Simulation summary

Ti4RuAlN2 (P-6m2), (11-20) surface, 7.3 Å film by DFT (PBEsol) -> surface energy per unit area 2.56 J/m2
MgCd2SSe2 (P3m1), (11-20) surface, 7.8 Å film by DFT (r2SCAN) (remark: doubtful: it includes the strain energy of another functional's geometry) -> surface energy per unit area 0.58 J/m2
PtGe2(111) surface (Fm-3m), slab thickness = 10.4 Å by hybrid DFT (HSE06) (remark: doubtful: it includes the strain energy of another functional's geometry) -> surface energy per unit area 0.67 J/m2
ThNiAl(10-10) surface (P-62m), slab thickness = 18.0 Å by hybrid DFT (HSE06) (remark: doubtful: it includes the strain energy of another functional's geometry) -> surface energy per unit area 1.59 J/m2
FeSi-type PtAl(001) surface, slab thickness = 9.7 Å by optB86b-vdW (remark: doubtful: it includes the strain energy of another functional's geometry) -> surface energy per unit area 1.70 J/m2
Ag2CuInS4(100) surface (I-4), slab thickness = 5.6 Å by r2SCAN+D3(BJ)-ATM (remark: doubtful: it includes the strain energy of another functional's geometry) -> surface energy per unit area 0.55 J/m2
anticotunnite Cs2S(001) surface, slab thickness = 15.4 Å by hybrid DFT (HSE06) -> surface energy per unit area 0.14 J/m2
Ac2Cu2O5(001) surface (C2/m), slab thickness = 9.8 Å by MACE-MPA-0 (machine-learned potential) -> surface energy per unit area 1.31 J/m2
TiAgZnIn (P4mm), (110) surface, 8.4 Å film by DFT (PBEsol) -> surface energy per unit area 1.28 J/m2
LaSeO3F(010) surface (P2_1/m), slab thickness = 11.1 Å by hybrid DFT (HSE06) (remark: doubtful: the cells may differ in a second way, such as a distortion that only some of them made, so their differences needn't come from the stated change) -> surface energy per unit area 0.37 J/m2
WCr4(110) surface (I4/m), slab thickness = 13.7 Å by DFT (PBEsol) -> surface energy per unit area 3.73 J/m2
LaIr2B2C(100) surface (I4/mmm), slab thickness = 3.8 Å by r2SCAN+SOC -> surface energy per unit area 2.16 J/m2
AgBiSTe(100) surface (P4/nmm), slab thickness = 11.7 Å by DFT (r2SCAN) -> surface energy per unit area 0.20 J/m2
Li2TlAsS4(100) surface (I-42m), slab thickness = 16.5 Å by PET-MAD-S 1.6 (machine-learned potential) -> surface energy per unit area 0.26 J/m2
η-AuSn4(010) surface (Ccce), slab thickness = 17.6 Å by r2SCAN+D3(BJ)+SOC -> surface energy per unit area 0.64 J/m2
Pb4SnS5(010) surface (C2/m), slab thickness = 4.1 Å by DFT (PBEsol) -> surface energy per unit area 0.25 J/m2